Simulation summary

Calculations on the Lu_{Sr} defect in rock-salt SrO (1 in 16) with WC (remark: doubtful: the moment doesn't fit the electron count, so bands are partly filled on this k-mesh) yield a net spin moment of the cell of 0.778 μB and a largest spin moment on one atom of 0.059 μB.

Calculations on the Fe_{Co} defect in HCoOCl (P63mc) (25% Fe) with PBEsol+U (remark: doubtful: the cell isn't fully relaxed) yield a net spin moment of the cell of 13 μB and a largest spin moment on one atom of 3.875 μB.

With r2SCAN, we obtain for a neutral W-on-Co antisite in WRh2Co (Ama2) (32-atom cell) (remark: doubtful) a net spin moment of the cell of 8.208 μB.

With PBEsol, we obtain for the Na_{Nb} defect in Sr2AlNbO6 (Fm-3m) (1 in 4) (remark: doubtful: the moment doesn't fit the electron count, so bands are partly filled on this k-mesh) a net spin moment of the cell of 2.889 μB and a largest spin moment on one atom of 0.274 μB.

With r2SCAN, we obtain for the Cd_{Al} defect in YAlGeO5 (Pbam) (1 in 4) a net spin moment of the cell of 1 μB and a largest spin moment on one atom of 0.233 μB.

Calculations on the P_{C} defect (next to 1 H) in ZnC4H2O4 (C2/c) (12.5% P) with BLYP+U yield a net spin moment of the cell of 1 μB and a largest spin moment on one atom of 0.298 μB.

Calculations on the neutral V_{Ni} defect in double perovskite Sc2MnNiO6 (40-atom cell) with r²SCAN+rVV10 (remark: not the ground state) yield a net spin moment of the cell of 16 μB and a largest spin moment on one atom of 2.726 μB.

With N12, we obtain for a neutral F vacancy in RbLiSnF6 (P312) (27-atom cell) a net spin moment of the cell of 1 μB and a largest spin moment on one atom of 0.344 μB.

Calculations on the P_{O} defect (4-fold site) in LiScSi2O6 clinopyroxene (C2/c) (1 in 24) with PBEsol yield a net spin moment of the cell of 1 μB and a largest spin moment on one atom of 0.352 μB.

With HSE06, we obtain for the Ge_{In} defect (site 3 of 6) in In6GaP3As4 (R3m) (5.56% Ge) (remark: doubtful) a net spin moment of the cell of 0.000 μB and a largest spin moment on one atom of 0.000 μB.

With DD-RSH-CAM, we obtain for the Bi_{Sr} defect in ordered Sr0.25Ca0.75O (Pm-3m) (1 in 4) (remark: doubtful) a net spin moment of the cell of 0.250 μB and a largest spin moment on one atom of 0.061 μB.

Calculations on Bi substituting for Te (site 2 of 3) in Mg3Cd2ZnTe6 (P-4m2) (1 in 24) with PBEsol (remark: doubtful) yield a net spin moment of the cell of 1 μB and a largest spin moment on one atom of 0.282 μB.